DFT results

r2SCAN+rVV10 predicts that the reaction HfI4 → HfI3* + I* at a full inhibitor layer of butanal (bound by butanal → C4H7O* + ½ H2; 3.8 per nm²), less one molecule per cell, on clean Ru(0001) surface (lateral cell area: 1.57 nm²) (remark: not checked against measurements; the inhibitors move aside, over an unknown barrier) has a ΔE_rxn (separated reactants → adsorbed products) of -4.39 eV.
optB88-vdW//rev-vdW-DF2 gives HCOOH* → HCO* + OH* on Mo(321) (remark: not checked against measurements) a reaction energy for separately adsorbed reactants and products of -1.85 eV.
rev-vdW-DF2//r2SCAN+rVV10 gives the reaction O-H* + Hf(MeCp)2Me2 → O-Hf(MeCp)Me2* + MeCpH (Hf(MeCp)2Me2 = dimethylbis(methylcyclopentadienyl)hafnium) on methylated amorphous SiO2 (a model of SiOCH), with 2.8 Si-CH3 and 1.4 OH per nm² (1.45 nm² cell) (remark: not checked against measurements; one patch of a glass that a learned potential made; the slab may have a lower form) a ΔE_rxn (separated reactants → adsorbed products) of -0.88 eV, a reaction energy from the separated reactants to the separated products of -0.48 eV and a desorption energy E_des of the gas-phase product of 0.40 eV.